DFT results

near-interface regular Hf–O bond, a-HfO2 on a-In3GaZn2O8, 0.8 Å into the amorphous HfO2 from interface 1, total charge 0, reaction: Hf-O + H2 → Hf-H + H-O; HSE06 + transition-state theory with a kT/h prefactor (remark: one path at one site in one model; not checked against measurements); log₁₀ of the forward reaction rate (s⁻¹) including zero-point energy at 125 °C 7.1; log₁₀ of the forward reaction rate (s⁻¹) including zero-point energy at 400 °C 9.7; log10 of the ZPE-corrected reverse rate constant in s⁻¹ at 125 °C 8.3; log10 of the ZPE-corrected reverse rate constant in s⁻¹ at 400 °C 10.4
wurtzite Al0.67Sc0.33N with 2.08% Lu on the cation sublattice, fully relaxed Al31Sc16LuN48 supercell, one special quasi-random structure; r²SCAN+rVV10; static dielectric tensor component ε11 = ε22 at constant strain (3 ∥ c) 9.51; static k value along c at fixed strain 13.04
F at an interstitial site in low-density amorphous InGaZnO4, ρ = 5.53 g cm⁻³, site of a twofold-coordinated fluoride anion at charge -1, F–Zn and F–In distances of 2.01 and 2.06 Å respectively, Fermi energy at the conduction band edge, with respect to ½F2; HISS (remark: a learned potential made the glass; not checked against measurements; one site in one model); E_form, charge state -1 -4.53 eV
zinc-blende SiC (3C, F-43m) containing 7.6×10²⁰ N atoms/cm³ in place of 1.56% of the C atoms, periodic neutral impurities, r2SCAN lattice of the undoped host, spin-orbit coupling neglected; HSE06 on r²SCAN geometries (remark: not checked against measurements); shift of the valence band maximum on doping, referenced to the host atomic cores -0.029 eV; valence-band-edge spectral weight after doping 97 %; nitrogen character of the valence band edge 0.4 %; CBM shift upon doping, with host-core alignment -0.067 eV; Bloch spectral weight of the CB edge 99 %; N character at the bottom of the conduction band 0.9 %
Al at the Σ5 (001) twist GB in bcc Mo, 1 solute atom per 0.99 nm²; r²SCAN (remark: not checked against measurements); E(solute at its as-cleaved free-surface site) − E(solute on a substitutional site in bulk Mo) -1.06 eV
2L HfS2 (antiparallel, AbC CbA), layers pressed together at 1 GPa, registry given from bottom to top, anions as capital letters; rev-vdW-DF2 (remark: not checked against measurements; sensitive to the choice of valence shells); energy (enthalpy) with respect to AbC AcB stacking 91.36 meV per unit cell; vertical separation between the closest atomic planes of neighboring layers 3.341 Å
anatase TiO2, titanium-site vanadium, lowest-energy configuration for each charge state; HSE (remark: not checked against measurements); algebraically smallest eigenvalue of Pij, the elastic dipole tensor, in the +1 charge state with EF at the valence-band edge (positive if the crystal expands) -3.4 eV; intermediate principal double-force moment of the defect (elastic dipole, positive = expansive), charge +1, Fermi level at the top of the valence band -2.9 eV; largest eigenvalue of the defect force-dipole tensor at charge +1, with the Fermi level at the valence band edge (positive when the defect expands the lattice) -1.1 eV
SbCl4⁻ formation by electron attachment to gas-phase SbCl5 with loss of a neutral chlorine atom; PBE0-D3(BJ)//ωB97X-D3(BJ) (remark: not checked against measurements); thermochemical threshold at 0 K -2.02 eV
polar orthorhombic (Pca21) Hf0.5Zr0.5O2 with Nd on 12.5% of the cation sites and compensating vacancies on 3.12% of the O sites, stress-free, one quasi-random Hf14Zr14Nd4O62 cell, single domain, axis 1 the long one and 3 along the polarization as counted from fluorite; DFT-LDA (remark: not checked against measurements); piezoelectric coefficient d33 -2.8 pm/V; piezoelectric coefficient d31 2.0 pm/V; piezoelectric coefficient d32 -2.9 pm/V; piezoelectric coefficient d15 3.8 pm/V; piezoelectric coefficient d24 12.5 pm/V; film piezoelectric modulus d33,f under substrate clamping, along c -3.17 pm/V
wurtzite AlN with Sc on 25% of the cation sites, (0001) film at -3% biaxial strain, one quasi-random Al36Sc12N48 cell, single domain; r²SCAN (remark: not checked against measurements); piezoelectric tensor element e33 1.32 C/m2; piezoelectric tensor element e31 -0.78 C/m2; piezoelectric tensor element e15 -0.48 C/m2; piezoelectric stress constant e31,f of a clamped thin film -1.31 C/m2
MoP (P-6m2, no. 187), isolated 0.48 nm thick (0001) slab, 3 atomic planes, top and bottom surfaces terminated by phosphorus; PBEsol on rescaled r²SCAN geometries (remark: this method missed its lab check on elements' work functions); electron work function 5.48 eV
gas-phase ion-pair formation e⁻ + borazine → H5B3N3⁺ (SMILES [B]1NBNBN1) + H⁻ + e⁻; B2GP-PLYP-D3(BJ)//ωB97X-D3(BJ) (remark: not checked against measurements); thermochemical threshold at 0 K 10.71 eV
AlN(0001), with NH2 on three in four of the top Al atoms and NH3 on the rest, Cl atom (in Cl5Si2; bonded to Si; one of 5 alike) of reacted Si2Cl6 (split into Cl5H2NSi2 (with NH2 from the slab, with no bond to the surface) and Cl (on Al)), coverage 1.00 per nm²; r²SCAN+rVV10 (remark: the slab has an unscreened polarization field; other products may be lower); chlorine–silicon bond length 2.04 Å; vertical distance above the highest heavy atom of the adsorbate-free surface 6.0 Å
LiRuSn4 (I4/mcm, no. 140), r2SCAN lattice parameters and atomic positions; LAK; Sharvin conductance per unit area through the (001) plane 0.453 ×10¹⁵ S/m²; Sharvin conductance per unit area through the (100) plane 0.268 ×10¹⁵ S/m²; Sharvin conductance per unit area through the (110) plane 0.260 ×10¹⁵ S/m²; Sharvin conductance per unit area through the (101) plane 0.352 ×10¹⁵ S/m²; Sharvin conductance per unit area through the (111) plane 0.321 ×10¹⁵ S/m²
wurtzite Al0.75Sc0.25N alloyed with Mg and Ti at 8.33% and 8.33% of the cation sites, respectively, fully relaxed, single Al28Sc12Ti4Mg4N48 SQS, single domain; DFT-LDA (remark: the same calculation in r2SCAN+rVV10 missed its lab check); piezoelectric coefficient d33 40.5 pm/V; piezoelectric coefficient d31 -14.1 pm/V; piezoelectric coefficient d15 -2.3 pm/V; film piezoelectric modulus d33,f under substrate clamping, along c 17.46 pm/V
uncovered (111) face of iridium, C atom (in CH3; bonded to 3 H, and to Ir of the surface; one of 2 alike) of reacted GaMe3 (split into CH3Ga (on Ir) and 2 × CH3 (on Ir)), θ = 0.98 nm⁻²; PBEsol ΔSCF on r²SCAN+rVV10 geometries (remark: not checked against measurements; other products may be lower); C 1s core-electron binding energy shift (ΔCEBE) from C attached to 3 H and one Ga in gaseous Me3Ga, with the substrate's pre-adsorption work function φ added -1.23 eV